First-principles data

1. EuCrReB<sub>6</sub> (space group Imm2, no. 44): GGA-PBE formation enthalpy -0.4 eV per atom
2. NaNiAsO<sub>4</sub> (space group R-3, no. 148): r²SCAN volume per atom 13 Å³ per atom
3. Y<sub>2</sub>Zn<sub>3</sub>Bi<sub>4</sub> (space group P6<sub>3</sub>/mmc, no. 194): r²SCAN net spin moment 0.0 μB per atom
4. GeH<sub>2</sub>S<sub>3</sub> (space group Cc, no. 9): HSE calculated band gap 4.0 eV
5. KFePdF6 (space group F-43m): r²SCAN+U net spin moment 0.8 μB per atom
6. Na<sub>2</sub>CrO<sub>3</sub> (space group Fddd, no. 70): r²SCAN+U+rVV10 formation enthalpy -2.0 eV per atom
7. Li6Ni5O5F6 (space group I4/mmm): r²SCAN+U volume per atom 9 Å³ per atom
8. CrAs<sub>2</sub>O<sub>7</sub> (space group P1, no. 1), element: Li: r²SCAN+U average binding energy of interstitial Li 5.00 eV per atom, average Li intercalation voltage 5.00 V, volume expansion upon Li insertion 5.1 %, incorporated Li content x (atoms/f.u.) 1, decomposition energy after filling with lithium (negative if stable) -13 meV per atom